Simulation summary

monoclinic GeO$_{2}$ [No. 15] by DFT-PBE -> enthalpy of formation -1.57 eV atom⁻¹ [expt.: GeO2 (phase not stated): formation enthalpy -538 kJ/mol (298 K)]